Computed values

Crystal, Symmetry, System, Functional, Result
SnHfS₂Se₂, -, "freestanding sheet, +6% equibiaxial in-plane strain", PBEsol, E_strain 64.71 meV atom⁻¹; mean in-plane stress (σxx + σyy)/2 (negative in compression) 3.770 N/m
rhombohedral Ni₃CoSi₄, R3, biaxially strained by +1% in the (0001) plane, MACE-MPA-0 (machine-learned potential), E_strain 2.066 meV atom⁻¹; avg. in-plane stress (+ = tension) 2.936 GPa